Co4Rh4IrBe3 (space group P4/mmm, #123), double counting: fixed, bands: r2scan, kelvin: 600 by r2SCAN+DMFT at 600 K with a fixed double counting -> share of the density of states projected onto magnetic ions at the poorer gap edge in dynamical mean-field theory (0 if there is no gap or a wide band sets it) 0.00 %
cubic antiperovskite Ca3BiN by r2SCAN -> magnetic moment 0.0 Bohr magnetons per atom
Ti2SnO4 (space group Cmmm) by r2SCAN+U+rVV10 -> density 5.08 g/cm3, E_compound − E_competing phases 47 meV per atom, Fermi-level density of states 0.10 per eV per atom
Mg2FePdGe2 (space group P4/nmm) by r2SCAN -> formation enthalpy -0.3 eV/atom
Mn2N3 (space group P-3m1, #164) by r2SCAN -> V/N 12 Å^3/atom
MnFeAl3Si (space group P42/mnm, #136) by r2SCAN -> density 4.93 g/cm3, E_compound − E_competing phases 63 meV per atom, cohesive energy 4.11 eV/atom, Fermi-level density of states 0.14 per eV per atom
TlTe2 (space group R-3m) by r2SCAN -> bulk elastic modulus 20 GPa
K10MgSc8GeS20 (space group P2, #3) by GW (G0W0@r2SCAN) -> calculated energy band gap 2.5 eV